First-principles data

At the r2SCAN+rVV10 level, orthorhombic cerium sulfide iodide [Pbca] shows an electrons per atom (filled shells, Ce 5d) of 1.7, an electrons per atom (filled shells, Ce 4f) of 1.2, a band centre from the valence band top (filled shells, Ce 4f) of -0.31 eV, an electrons per atom (filled shells, S 3p) of 4.6, a band centre from the valence band top (filled shells, S 3p) of -2.91 eV and an electrons per atom (filled shells, I 5p) of 5.3.

At the r2SCAN+rVV10 level, triclinic C18H22N4O8 [P-1] shows a formation energy of -0.3 eV/atom.

At the r2SCAN level, tetragonal NbTiLaGe2 [I-4m2] shows a plasma frequency of 1.90 eV, a rms Fermi velocity of 2.19 ×10⁵ m/s, a resistivity times mean free path of 32.4 ×10⁻¹⁶ Ω m², a lowest plasma frequency of 1.78 eV, a highest plasma frequency of 1.96 eV and a resistivity times mean free path along best axis of 30.7 ×10⁻¹⁶ Ω m².

According to r2SCAN, trigonal Th2CH2 [P-3m1] has a mean Bader charge (Th) of 1.85 e, a mean Bader charge (C) of -2.16 e and a mean Bader charge (H) of -0.77 e.

At the r2SCAN level, orthorhombic Al4Mg [Immm] shows a mean Bader basin volume (Mg) of 6.3 Å³ and a mean Bader basin volume (Al) of 19.8 Å³.

At the r2SCAN+rVV10 level, monoclinic PuAgBr6 [C2/m] shows an electrons per atom (filled shells, Ag 4d) of 9.6, a band centre from the valence band top (filled shells, Ag 4d) of -3.44 eV, an electrons per atom (filled shells, Pu 6d) of 2.3, an electrons per atom (filled shells, Pu 5f) of 5.0, a band centre from the valence band top (filled shells, Pu 5f) of -1.26 eV and an electrons per atom (filled shells, Br 4p) of 5.2.

According to r2SCAN, orthorhombic Mg2Y3C [Cmmm] has an absorption of a small sphere in water (400 to 700 nm) of 24 μm²/μm³ and an absorption of a small sphere in water (700 to 1350 nm) of 6.3 μm²/μm³.

At the r2SCAN level, orthorhombic Pd5SrP2 [Immm] shows an electrons per atom (filled shells, Pd 4d) of 9.3, a band centre from the Fermi level (filled shells, Pd 4d) of -3.27 eV, an electrons per atom (filled shells, P 3p) of 3.7 and a band centre from the Fermi level (filled shells, P 3p) of -4.67 eV.

According to r2SCAN, hexagonal SnAg3 [P63/mmc] (remark: metallic, and in good metals electrons carry most of the heat) has an electronic thermal conductivity by Wiedemann Franz at 300 K of 69 W/(m K), a bulk over shear modulus of 3.67, a longitudinal sound speed of 3.52 km/s, a transverse sound speed of 1.57 km/s, a mean sound speed of 1.78 km/s, a Debye temperature of 199 K and a minimum lattice thermal conductivity of 0.52 W/(m K).

At the r2SCAN level, Fe3Rh2Ir4 [C2/m] (remark: metallic, and in good metals electrons carry most of the heat) shows a bulk over shear modulus of 1.96, a longitudinal sound speed of 5.34 km/s, a transverse sound speed of 2.94 km/s, a mean sound speed of 3.28 km/s, a Debye temperature of 410 K and a minimum lattice thermal conductivity of 1.1 W/(m K).

According to r2SCAN, cubic Rh4Y3Ge13 [Pm-3n] has a formation energy of -0.5 eV/atom.

According to HSE06, CePaO4 [I41/amd] has a sizes of the largest moments within atomic spheres (Ce) of 0.92 μB.

According to r2SCAN, monoclinic In2NbTi2 [C2/m] has a mean Bader charge (Ti) of 0.82 e, a mean Bader charge (Nb) of -0.21 e and a mean Bader charge (In) of -0.71 e.

According to r2SCAN, hexagonal AlCrMg14 [P-6m2] has an electrons outside the atoms per formula unit of 1.55.

According to r2SCAN+rVV10, tetragonal Bi2Ag6Ba [P4/mmm] has a plasma frequency of 4.52 eV, a rms Fermi velocity of 7.45 ×10⁵ m/s, a resistivity times mean free path of 20.3 ×10⁻¹⁶ Ω m², a lowest plasma frequency of 4.42 eV, a highest plasma frequency of 4.70 eV and a resistivity times mean free path along best axis of 17.3 ×10⁻¹⁶ Ω m².

According to r2SCAN, La2Ga3Si2 [C2/m] has a states at the Fermi level per eV per atom of its element (La 5d) of 0.45, a states at the Fermi level per eV per atom of its element (La 4f) of 0.072, a states at the Fermi level per eV per atom of its element (Ga 4s) of 0.056, a states at the Fermi level per eV per atom of its element (Ga 4p) of 0.21 and a states at the Fermi level per eV per atom of its element (Si 3p) of 0.18.